Relaxed structures from a DFT study of the aqueous equilibrium [SiO(OH)3]⁻ + C6H6O ⇌ [SiO(C6H5O)(OH)2]⁻ + H2O; ligand, in any protonation state: phenolate

They can include metastable forms and fragments. Learned potentials proposed many of the starting structures.

A dissolved species (6 C, 9 H, 5 O and 1 Si atoms, charge -1, singlet), relaxed in B3LYP-D4 in a continuum of water:
21
pbc="F F F"
Si -1.889 -0.076 -1.259
O -0.188 0.524 -0.973
C 0.666 0.325 0.04
C 1.84 1.108 0.084
C 2.778 0.939 1.103
C 2.576 -0.014 2.109
C 1.416 -0.795 2.074
C 0.468 -0.635 1.058
H 1.998 1.853 -0.7
H 3.678 1.562 1.111
H 3.311 -0.146 2.907
H 1.239 -1.545 2.85
H -0.429 -1.254 1.053
O -1.344 -1.671 -1.434
O -1.899 0.886 -2.649
O -2.317 0.578 0.238
O -3.546 -0.575 -1.513
H -0.381 -1.757 -1.42
H -1.05 1.33 -2.784
H -3.252 0.431 0.439
H -3.675 -1.067 -2.335

A dissolved species (6 C, 7 H, 4 O and 1 Si atoms, charge -1, singlet), relaxed in B3LYP-D4 in a continuum of water:
18
pbc="F F F"
Si -1.12 -0.063 -2.291
O -0.577 0.835 -0.973
C 0.146 0.444 0.11
C 0.333 1.378 1.143
C 1.069 1.03 2.277
C 1.628 -0.248 2.399
C 1.441 -1.175 1.368
C 0.707 -0.838 0.226
H -0.107 2.373 1.041
H 1.206 1.766 3.074
H 2.203 -0.518 3.288
H 1.873 -2.176 1.447
H 0.574 -1.567 -0.575
O -2.164 -1.13 -1.542
O -2.033 1.059 -3.113
O -0.023 -0.702 -3.203
H -2.385 -1.926 -2.047
H -2.771 1.458 -2.628

A dissolved species (6 C, 9 H, 5 O and 1 Si atoms, charge -1, singlet), relaxed in B3LYP-D4 in a continuum of water:
21
pbc="F F F"
Si 0.817 0.685 1.912
O 0.954 0.539 0.12
C 0.136 0.006 -0.798
C -1.109 -0.588 -0.498
C -1.902 -1.123 -1.518
C -1.487 -1.083 -2.854
C -0.253 -0.494 -3.158
C 0.547 0.042 -2.149
H -1.453 -0.63 0.534
H -2.862 -1.579 -1.259
H -2.114 -1.503 -3.644
H 0.093 -0.451 -4.195
H 1.511 0.501 -2.387
O 0.743 -1.004 2.019
O 2.343 1.415 1.894
O 0.701 0.906 3.66
O -0.589 1.599 1.707
H 0.616 -1.298 2.931
H 2.721 1.435 1.003
H 1.525 0.712 4.126
H -0.937 1.914 2.553

A dissolved species (6 C, 7 H, 4 O and 1 Si atoms, charge -1, singlet), relaxed in B3LYP-D4 in a continuum of water:
18
pbc="F F F"
Si 1.101 -1.921 1.267
O 0.297 -0.433 1.253
C -0.214 0.259 0.2
C 0.217 0.052 -1.121
C -0.336 0.807 -2.16
C -1.316 1.771 -1.901
C -1.741 1.976 -0.583
C -1.197 1.227 0.463
H 0.986 -0.693 -1.333
H 0.008 0.637 -3.184
H -1.744 2.357 -2.717
H -2.506 2.726 -0.364
H -1.525 1.38 1.494
O 1.292 -2.165 2.902
O 0.384 -3.038 0.442
O 2.653 -1.638 0.739
H 0.49 -2.361 3.407
H 3.15 -0.943 1.195

A dissolved species with 12 outer waters (6 C, 33 H, 17 O and 1 Si atoms, charge -1, singlet), relaxed in B3LYP-D4 in a continuum of water:
57
pbc="F F F"
Si -0.624 0.229 0.233
O 0.904 1.047 0.779
C 1.817 0.662 1.693
C 2.714 1.632 2.183
C 3.689 1.291 3.122
C 3.792 -0.022 3.597
C 2.904 -0.988 3.113
C 1.925 -0.659 2.171
H 2.626 2.657 1.818
H 4.373 2.062 3.488
H 4.554 -0.287 4.334
H 2.97 -2.019 3.471
H 1.246 -1.429 1.805
O 0.257 -0.953 -0.592
O -1.004 1.593 -0.672
O -1.055 0.109 1.864
O -2.146 -0.548 -0.181
H 1.232 -0.802 -0.668
H -0.295 2.249 -0.795
H -1.912 -0.316 2.011
H -2.318 -0.665 -1.139
O -0.344 -3.631 -0.502
H -0.076 -2.68 -0.512
H -1.227 -3.6 -0.073
O -3.302 1.975 -2.094
H -2.434 1.908 -1.625
H -3.93 1.695 -1.397
O -0.428 -3.965 -3.212
H -0.462 -3.927 -2.22
H -1.314 -4.245 -3.485
O -2.766 -3.001 0.764
H -2.583 -2.078 0.439
H -3.586 -3.264 0.321
O -0.431 1.985 3.717
H -0.65 1.277 3.059
H 0.478 1.786 3.992
O 2.922 -0.645 -1.139
H 3.294 0.153 -0.732
H 2.823 -0.43 -2.098
O -2.871 -0.685 -2.939
H -1.934 -0.773 -3.223
H -3.031 0.279 -2.831
O -4.454 0.824 0.279
H -5.175 0.183 0.202
H -3.624 0.287 0.185
O 1.523 3.032 -0.948
H 1.938 2.623 -1.722
H 1.489 2.311 -0.272
O -0.146 -1.21 -3.308
H -0.226 -2.189 -3.415
H -0.041 -1.098 -2.333
O 2.38 -0.286 -3.815
H 2.314 0.627 -4.133
H 1.445 -0.603 -3.739
O -0.228 4.184 2.037
H -0.687 4.913 2.478
H -0.307 3.425 2.662

A dissolved species with 12 outer waters (6 C, 31 H, 16 O and 1 Si atoms, charge -1, singlet), relaxed in B3LYP-D4 in a continuum of water:
54
pbc="F F F"
Si -0.701 0.853 0.243
O -1.299 2.187 -0.574
C -1.081 2.599 -1.853
C -0.183 1.948 -2.714
C -0.005 2.422 -4.018
C -0.71 3.541 -4.475
C -1.602 4.187 -3.61
C -1.79 3.722 -2.307
H 0.373 1.075 -2.372
H 0.696 1.908 -4.68
H -0.565 3.906 -5.494
H -2.16 5.062 -3.952
H -2.485 4.219 -1.626
O -1.289 1.068 1.766
O -1.154 -0.506 -0.436
O 0.933 1.061 0.289
H -1.78 0.298 2.18
H 1.399 1.025 1.168
O 2.249 0.952 2.628
H 2.176 0.004 2.898
H 1.6 1.452 3.179
O -1.412 -1.398 -2.899
H -1.317 -0.972 -1.995
H -2.224 -1.026 -3.273
O -0.164 -2.886 0.128
H -0.563 -3.433 -0.585
H -0.5 -1.959 -0.063
O 2.516 -2.564 0.576
H 1.573 -2.735 0.329
H 2.771 -1.765 0.054
O -1.392 -4.019 -2.125
H -2.295 -4.33 -1.966
H -1.493 -3.097 -2.475
O -3.502 -1.558 0.226
H -2.631 -1.16 -0.072
H -3.437 -2.497 -0.004
O 2.05 -1.731 3.089
H 2.683 -2.133 3.703
H 2.303 -2.064 2.181
O -2.573 -1.028 2.796
H -3.027 -1.305 1.965
H -1.84 -1.687 2.897
O 4.55 1.229 1.123
H 3.792 1.204 1.751
H 5.274 0.78 1.586
O 0.116 2.211 3.813
H -0.445 1.874 3.071
H 0.097 3.176 3.728
O -0.523 -2.863 2.858
H 0.344 -2.462 3.085
H -0.461 -2.993 1.882
O 3.111 -0.23 -0.813
H 2.256 0.206 -0.597
H 3.742 0.232 -0.217
